We ran r2SCAN+rVV10 on orthorhombic NiNb2Si2 (Immm, no. 71) and found that its average volume per atom is 14.1 A^3/atom. When trigonal Mo2WTaS8 (P3m1, no. 156) (biaxially strained by +1.5% in the (0001) plane) is calculated with r2SCAN+D3(BJ) (remark: without LO-TO splitting), the ω_max(Γ) is 456 cm^-1.